Ta3PaK4O12 (space group Im-3m, cubic)
functional: r²SCAN
formation energy: -3.0 eV per atom

SnAlPt4Sc2 (space group Amm2, orthorhombic), 119Sn Mössbauer effect
functional: r²SCAN
isomer shift against CaSnO3 or SnO2 (Sn): 1.59 mm/s
quadrupole splitting (Sn): -1.25 mm/s
field gradient Vzz (Sn): 14.9 ×10²¹ V/m²
field gradient's asymmetry (Sn): 0.21

Sn2ScLa2 (space group Immm, orthorhombic)
functional: r²SCAN
nearest neighbours (Sc–Sn): 2.95 Å
nearest neighbours (La–Sn): 3.42 Å

VMoNiIr (space group Pmmm)
functional: r²SCAN
shear modulus: 130 GPa
Young's modulus: 338 GPa
Poisson ratio: 0.30
density: 12.5 g/cm³
hydrostatic bulk modulus: 277 GPa
universal anisotropy index: 1.2

C16H17NO3S (space group P-1, triclinic)
functional: r2SCAN+rVV10
electrons per atom (filled shells, N 2p): 3.5
band centre from the valence band top (filled shells, N 2p): -6.21 eV
electrons per atom (filled shells, S 3p): 4.0
band centre from the valence band top (filled shells, S 3p): -2.28 eV

Li10N3Br (space group P-6m2, hexagonal)
functional: r²SCAN
electrons per atom (filled shells, N 2p): 4.9
band centre from the valence band top (filled shells, N 2p): -0.76 eV
electrons per atom (filled shells, Br 4p): 5.6
band centre from the valence band top (filled shells, Br 4p): -4.09 eV

SnIn3Sc4 (space group Pmma, orthorhombic)
functional: r²SCAN
states at the Fermi level per eV per atom of its element (Sc 3d): 0.92
states at the Fermi level per eV per atom of its element (In 5s): 0.037
states at the Fermi level per eV per atom of its element (In 5p): 0.24
states at the Fermi level per eV per atom of its element (Sn 5s): 0.040
states at the Fermi level per eV per atom of its element (Sn 5p): 0.18

C24H24N4O4Si (space group P-1)
functional: r2SCAN+rVV10
hole mass (at 16° from the normal to the ac plane): 7.5 m_e
hole mass (at 19° from a): 14 m_e
hole mass (at 12° from c): 48 m_e

PmPuO4 (space group R-3m)
functional: r²SCAN
remark: 4f levels left out
calculated least direct gap: 1.18 eV
calculated band gap with spin-orbit coupling: 0.97 eV

ordered Ba0.5Sr3.5MnTi3O12 (space group Amm2, orthorhombic)
functional: r2SCAN+U
bulk modulus: 181 GPa

PaTlLiS4 (space group P21/m, monoclinic)
functional: r²SCAN
volume: 23 Å³ per atom

Ruddlesden–Popper SnCs2I4
functional: r2SCAN+rVV10
calculated least direct gap: 0.94 eV
calculated band gap with spin-orbit coupling: 0.72 eV